Calculated properties

We ran r²SCAN on a Zn atom (with a share of the trapped electrons; neighbours O at 1.90 and 1.94 Å; nearest metal In at 2.61 Å; 2.83 Å from the defect) at an O vacancy holding one H (charge -1; as H on metal; the missing O was bonded to 1 Ga and 2 Zn; nearest metals Ga at 1.6 Å, Zn at 2.4 Å, Zn at 2.8 Å, Zn at 3.3 Å and Ga at 3.3 Å) in low-density amorphous InGaZnO₄ (5.53 g/cm³) (remark: not checked against measurements; a learned potential made the glass; metals trap two of the electrons, and in HSE06 such forms are almost never as stable as charge +1; without the cell's charged background, about 0.2 eV higher per unit of positive charge; with the core hole its sign may differ) and found that its Zn 1s binding energy shift in the initial-state approximation, relative to the Zn mean in the pristine film is 1.11 eV and its initial-state Zn 1s core-level binding energy shift relative to the same atom in the defect-free structure is 0.83 eV.